First-principles data

According to DFT-r2SCAN, Ba4B2O6BrCl (P3m1) has a formation energy of -3.02 eV per atom.
At the DFT-PBEsol level, AuGaSe2 (I-42d) shows a formation energy of -0.29 eV per atom.
At the DFT-HSE06 level, Ra2Be4As3P (Amm2) shows a formation energy of -0.70 eV per atom.
According to DFT-r2SCAN, InCdBiCl6 (P312) has a formation energy of -1.19 eV per atom.
At the r²SCAN+rVV10 level, BeZnSeTe (R3m) shows a formation energy of -0.59 eV per atom.
At the DFT-HSE06 level, ZrNb5N6 (P-6m2) (remark: doubtful: it includes the strain energy of another functional's geometry) shows a formation energy of -1.33 eV per atom.
According to DFT-PBEsol, HgZn3S4 (Cm) has a formation energy of -0.65 eV per atom.
According to DFT-r2SCAN, NaZnBi (P63mc) (remark: doubtful: it includes the strain energy of another functional's geometry) has a formation energy of -0.29 eV per atom.
According to LAK, InAu2Sb (R-3m) (remark: doubtful: it includes the strain energy of another functional's geometry) has a formation energy of -0.05 eV per atom.
According to optB88-vdW, Sc2SnSe4 (C2/m) has a formation energy of -1.40 eV per atom.
According to RPA@r²SCAN, ZnAl2GeN4 (I-42m) has a formation energy of -0.96 eV per atom.
At the r²SCAN+D3(BJ)-ATM+SOC level, Sr2ZnAl (R3m) shows a formation energy of -0.20 eV per atom.
At the DFT-PBEsol level, Sc2Zr2CoNiZn2 (I4mm) shows a formation energy of -0.35 eV per atom.
According to DFT (LDA), Cr2Mn3Al (P4/mmm) has a formation energy of -0.17 eV per atom.
According to PET-OMat-S (machine-learned potential), NiAl7 (Fm-3m) has a formation energy of -0.09 eV per atom.
At the DFT-r2SCAN level, La2Pt2Zn (Immm) shows a formation energy of -1.02 eV per atom.